Computed values

Q: What does HSE06+D3 give for C4H20B4Cl2N2O6 (P-1) (+2.4% uniaxial strain along [010], other dimensions held)?
A: The theoretical E$_{gap}$ is 5.42 eV.

Task: estimate the HSE06 result for cubic LaAlF$_{6}$ (Fm$\bar{3}$m, no. 225) (under uniaxial strain of -1% in the [110] direction).
Answer: theoretical E$_{gap}$ 9.27 eV

Q: What does OFR2 give for NiAs-type AlAs (P6$_{3}$/mmc, no. 194) (under uniaxial strain of +1% in the [0001] direction)?
A: The theoretical E$_{gap}$ is 0.00 eV.
When unstrained AlAs (cubic, F-43m) is measured, the band gap is 2.16 eV (indirect).

Task: estimate the SCAN result for LaYO3 (R-3) (at 9 GPa).
Answer: theoretical E$_{gap}$ 4.56 eV

Task: estimate the HSEsol result for rhombohedral MgVBr$_{6}$ (R$\bar{3}$, no. 148) (-3% biaxial strain parallel to (0001)) (remark: doubtful: the run may have ended in a false, metastable or unconverged electronic or spin state).
Answer: theoretical E$_{gap}$ 0.00 eV

Q: What does HSE06 give for monoclinic SnC$_{2}$O$_{4}$ (C2/c, no. 15)?
A: The theoretical E$_{gap}$ is 3.73 eV.

Q: What does LAK give for rhombohedral Au$_{3}$AsSe$_{3}$ (R3c, no. 161)?
A: The theoretical E$_{gap}$ is 1.54 eV.

Task: estimate the r2SCANh result for monoclinic CaSeO$_{3}$ (P2$_{1}$/c, no. 14).
Answer: theoretical E$_{gap}$ 5.57 eV